First-principles data

We ran DFT-PBE on CdHgZnSe3 [P3m1] and found that its single-crystal elastic constant C44 is 14.62 GPa, its VRH Poisson's ratio is 0.342, its longitudinal acoustic velocity (polycrystalline average) is 3.360 km s⁻¹, its aggregate shear-wave velocity VS is 1.647 km s⁻¹ and its Debye temperature (elastic) is 181.4 K.

When CdS (wurtzite, P63mc) is measured, the electron mass is 0.205 m_e (single crystal, exciton magneto-absorption). We ran DFT-PBEsol on hexagonal CdS [P63mc] and found that its electron effective mass m* is 0.11 m_e.